Simulation summary

- BST 50/50 (Fm$\bar{3}$m), -4.5% (001) biaxial strain: PET-OMAD-S (machine-learned potential) E$_{strained}$ − E$_{unstrained}$ 62.59 meV per atom, average in-plane stress (σ$_{xx}$ + σ$_{yy}$)/2 (tensile > 0) -20.24 GPa
- Ga$_2$AsBi (P$\bar{4}$m2), -0.75% (110) biaxial strain: SevenNet-0 (machine-learned potential) E$_{strained}$ − E$_{unstrained}$ 0.486 meV per atom, average in-plane stress (σ$_{xx}$ + σ$_{yy}$)/2 (tensile > 0) -0.364 GPa
- Zn$_5$S$_3$SeTe (Imm2), -0.5% (001) biaxial strain: r2SCAN E$_{strained}$ − E$_{unstrained}$ 0.338 meV per atom, average in-plane stress (σ$_{xx}$ + σ$_{yy}$)/2 (tensile > 0) -0.454 GPa
- BiSb$_5$Te$_6$ (P3m1), +2.4% (0001) biaxial strain: PET-OMAD-S+D3(BJ) (machine-learned potential) E$_{strained}$ − E$_{unstrained}$ 3.974 meV per atom, average in-plane stress (σ$_{xx}$ + σ$_{yy}$)/2 (tensile > 0) 0.860 GPa
- InGaS$_3$ (R3c), +3% (0001) biaxial strain: PBEsol E$_{strained}$ − E$_{unstrained}$ 18.27 meV per atom, average in-plane stress (σ$_{xx}$ + σ$_{yy}$)/2 (tensile > 0) 4.708 GPa
- hafnium silicon selenide (P4/nmm), +2% (001) biaxial strain: PET-OMat-S (machine-learned potential) E$_{strained}$ − E$_{unstrained}$ 6.298 meV per atom, average in-plane stress (σ$_{xx}$ + σ$_{yy}$)/2 (tensile > 0) 3.141 GPa
- indium orthoniobate (Cmmm), +1.2% (010) biaxial strain: PET-OMat-S (machine-learned potential) E$_{strained}$ − E$_{unstrained}$ 5.604 meV per atom, average in-plane stress (σ$_{xx}$ + σ$_{yy}$)/2 (tensile > 0) 5.645 GPa
- wurtzite GaAs (P63mc), -2.25% uniaxial strain along [11-20]: rev-vdW-DF2 E$_{strained}$ − E$_{unstrained}$ 4.249 meV per atom, uniaxial tensile stress (negative in compression) -2.658 GPa
- Mg$_4$ZnO$_5$ (R$\bar{3}$m), -1% [0001] uniaxial strain: SevenNet-0 (machine-learned potential) E$_{strained}$ − E$_{unstrained}$ 0.724 meV per atom, uniaxial tensile stress (negative in compression) -2.371 GPa
- W3Se5S, sheet, +1% biaxial strain in its plane: revPBE E$_{strained}$ − E$_{unstrained}$ 2.573 meV per atom, mean normal membrane stress (tension positive) 1.380 N/m
- WSSe, sheet, +3% biaxial strain in its plane: rSCAN E$_{strained}$ − E$_{unstrained}$ 27.16 meV per atom, mean normal membrane stress (tension positive) 4.625 N/m
- magnesium metastannate (R3m), (0001) biaxial strain, ε$_∥$ = +2%, ε$_⊥$ = 0: rev-vdW-DF2 E$_{strained}$ − E$_{unstrained}$ 11.79 meV per atom, average in-plane stress (σ$_{xx}$ + σ$_{yy}$)/2 (tensile > 0) 6.693 GPa
- Ba2ZrTiO6 (Fm-3m), +0.5% uniaxial strain along [001]: rigid-ion Morse (force field) E$_{strained}$ − E$_{unstrained}$ 0.194 meV per atom, uniaxial tensile stress (negative in compression) 0.897 GPa
- niobium monophosphide (I4$_1$md), -2% [110] uniaxial strain: WC E$_{strained}$ − E$_{unstrained}$ 7.600 meV per atom, uniaxial tensile stress (negative in compression) -7.986 GPa
- GeSSe, sheet, +2.4% uniaxial strain in its plane, at right angles to a shortest lattice vector, other dimensions held: r2SCAN E$_{strained}$ − E$_{unstrained}$ 4.676 meV per atom, uniaxial stress as force per unit width (positive for tension) 1.984 N/m
- chalcopyrite CuInSe2 (I-42d), -1% biaxial strain in the (001) plane: PBEsol E$_{strained}$ − E$_{unstrained}$ 0.988 meV per atom, average in-plane stress (σ$_{xx}$ + σ$_{yy}$)/2 (tensile > 0) -0.633 GPa